Calculated properties

Compound, Symmetry, Theory, Remark, Result
CoSc7Br12, "R-3, #148", r2SCAN with spin–orbit coupling, "The undoped crystal's own electrons and holes change the coefficient by 10 μV/K or more up to 10¹⁹ per cm³ at 300 K, up to 10²¹ at 600 K and up to 10²¹ at 900 K, and the second set's often at heavier doping and lower temperature too. Those values hang on the gap, and on giving electrons and holes the same relaxation time. r2SCAN usually makes a gap too narrow. HSE06 gives these bands a gap of 0.64 eV", intrinsic σ/τ at 300 K 0.11 ×10¹⁸ per Ω m s; intrinsic σ/τ at 600 K 1.1 ×10¹⁸ per Ω m s; intrinsic σ/τ at 900 K 2.3 ×10¹⁸ per Ω m s
Ag2HgSnTe2S2, "C2, #5", r2SCAN with spin–orbit coupling, "The undoped crystal's own electrons and holes change the coefficient by 10 μV/K or more up to 10¹⁸ per cm³ at 300 K, up to 10¹⁹ at 600 K and up to 10²⁰ at 900 K, and the second set's often at heavier doping and lower temperature too. Those values, of which some even have their sign reversed, hang on the gap, and on giving electrons and holes the same relaxation time. r2SCAN usually makes a gap too narrow. HSE06 gives these bands a gap of 0.58 eV", "intrinsic conductivity normalised by the scattering time τ along the axis of highest σ at 300 K 0.048 ×10¹⁸ per Ω m s; intrinsic conductivity normalised by the scattering time τ along the axis of highest σ at 600 K 0.63 ×10¹⁸ per Ω m s; intrinsic conductivity normalised by the scattering time τ along the axis of highest σ at 900 K 1.9 ×10¹⁸ per Ω m s; relaxation-time-normalized conductivity at 300 K (undoped, second-highest principal value) 0.033 ×10¹⁸ per Ω m s; relaxation-time-normalized conductivity at 600 K (undoped, second-highest principal value) 0.50 ×10¹⁸ per Ω m s; relaxation-time-normalized conductivity at 900 K (undoped, second-highest principal value) 1.5 ×10¹⁸ per Ω m s"
SrAuScSe3, "P2_1/m, #11", r2SCAN with spin–orbit coupling, "The undoped crystal's own electrons and holes change the coefficient by 10 μV/K or more up to 10¹⁹ per cm³ at 300 K, up to 10²⁰ at 600 K and up to 10²⁰ at 900 K, and the second set's often at heavier doping and lower temperature too. Those values, of which some even have their sign reversed, hang on the gap, and on giving electrons and holes the same relaxation time. r2SCAN usually makes a gap too narrow. HSE06 gives these bands a gap of 0.50 eV", intrinsic σ/τ at 300 K 0.65 ×10¹⁸ per Ω m s; intrinsic σ/τ at 600 K 2.3 ×10¹⁸ per Ω m s; intrinsic σ/τ at 900 K 4.5 ×10¹⁸ per Ω m s
CuInGeSe4, "I-4, #82", r2SCAN with spin–orbit coupling, "The undoped crystal's own electrons and holes change the coefficient by 10 μV/K or more up to 10¹⁸ per cm³ at 900 K, and the second set's often at heavier doping and lower temperature too. Those values hang on the gap, and on giving electrons and holes the same relaxation time. r2SCAN usually makes a gap too narrow. HSE06 gives these bands a gap of 1.64 eV", intrinsic σ/τ at 600 K 0.00024 ×10¹⁸ per Ω m s; intrinsic σ/τ at 900 K 0.013 ×10¹⁸ per Ω m s
ordered AgTe0.5Se0.5, "Cm, #8", r2SCAN with spin–orbit coupling, "The undoped crystal's own electrons and holes change the coefficient by 10 μV/K or more up to 10²¹ per cm³ at 300 K, up to 10²¹ at 600 K and up to 10²¹ at 900 K, and the second set's often at heavier doping and lower temperature too. Those values, of which some even have their sign reversed, hang on the overlap, and on giving electrons and holes the same relaxation time. r2SCAN can close a real gap. HSE06 gives these bands no gap", intrinsic σ/τ at 300 K 86 ×10¹⁸ per Ω m s; intrinsic σ/τ at 600 K 86 ×10¹⁸ per Ω m s; intrinsic σ/τ at 900 K 88 ×10¹⁸ per Ω m s
Bi3ScSe6, "P2_1/m, #11", r2SCAN with spin–orbit coupling, "The undoped crystal's own electrons and holes change the coefficient by 10 μV/K or more up to 10¹⁹ per cm³ at 600 K and up to 10²⁰ at 900 K, and the second set's often at heavier doping and lower temperature too. Those values, of which some even have their sign reversed, hang on the gap, and on giving electrons and holes the same relaxation time. r2SCAN usually makes a gap too narrow. HSE06 gives these bands a gap of 0.56 eV", "intrinsic conductivity normalised by the scattering time τ along the axis of highest σ at 300 K 0.0021 ×10¹⁸ per Ω m s; intrinsic conductivity normalised by the scattering time τ along the axis of highest σ at 600 K 0.20 ×10¹⁸ per Ω m s; intrinsic conductivity normalised by the scattering time τ along the axis of highest σ at 900 K 1.0 ×10¹⁸ per Ω m s; relaxation-time-normalized conductivity at 300 K (undoped, second-highest principal value) 0.0011 ×10¹⁸ per Ω m s; relaxation-time-normalized conductivity at 600 K (undoped, second-highest principal value) 0.099 ×10¹⁸ per Ω m s; relaxation-time-normalized conductivity at 900 K (undoped, second-highest principal value) 0.60 ×10¹⁸ per Ω m s"
TeSe5, "C2, #5", r2SCAN with spin–orbit coupling, "The undoped crystal's own electrons and holes change the coefficient by 10 μV/K or more up to 10¹⁸ per cm³ at 900 K, and the second set's often at heavier doping and lower temperature too. Those values hang on the gap, and on giving electrons and holes the same relaxation time. r2SCAN usually makes a gap too narrow. HSE06 gives these bands a gap of 1.28 eV", intrinsic σ/τ at 600 K 0.0023 ×10¹⁸ per Ω m s; intrinsic σ/τ at 900 K 0.069 ×10¹⁸ per Ω m s
As, Cmce, HSE06 with spin–orbit coupling, -, intrinsic σ/τ at 300 K 0.0055 ×10¹⁸ per Ω m s; intrinsic σ/τ at 600 K 0.21 ×10¹⁸ per Ω m s; intrinsic σ/τ at 900 K 0.97 ×10¹⁸ per Ω m s